formula & case & theory & remark & Ga 2p3/2 BE (vs. E$_{vac}$ of the adsorbate-free surface, one-point calibration to experiment) [eV] \\
\hline
a-Al$_2$O$_3$ with F coverage of 7.2 nm⁻² & Ga atom (bonded to 3 C, and to O of the surface) of intact adsorbed GaEt3, surface concentration Γ = 0.90 nm⁻² & HSE06 ΔSCF on r2SCAN+rVV10 geometries & its lab check passed, but had no case like this; one small patch, and a learned potential made the glass; the surface is metastable, as it has a lower form; its calibration, in a metal, may not carry over; a bond of the surface opens & 1123.94 \\
clean GaAs(110) surface & surface Ga atom (bonded to 3 As, and to N of the adsorbate; 0.2 Å below the adsorbate-free surface's top heavy atom) beside intact adsorbed ZrCp(NMe2)3, surface concentration Γ = 0.74 nm⁻² & PBEsol ΔSCF on r2SCAN+rVV10 geometries & its lab check passed, but had no case like this; its calibration, in a metal, may not carry over & 1121.46 \\
clean In$_{0.5}$Ga$_{0.5}$As(110) surface & surface Ga atom (bonded to 3 As, and to N of the adsorbate; 0.6 Å below the adsorbate-free surface's top heavy atom) beside intact adsorbed NH3, surface concentration Γ = 0.69 nm⁻² & r2SCAN ΔSCF on r2SCAN+rVV10 geometries & its lab check passed, but had no case like this; the alloy is an ordered stand-in; its calibration, in a metal, may not carry over & 1121.83 \\
bare β-Ga2O3(010) & surface Ga atom (bonded to 3 O, and to N of the adsorbate; 0.1 Å above the adsorbate-free surface's top heavy atom) beside reacted SiH(NMe2)3 (split into C4H12N2Si (on Ga and O), H (on Ga) and C2H6N (on Ga)), coverage 0.73 per nm² & PBEsol ΔSCF on r2SCAN+rVV10 geometries & its lab check passed, but had no case like this; the surface is metastable, as it has a lower form; its calibration, in a metal, may not carry over; other products may be lower & 1122.60 \\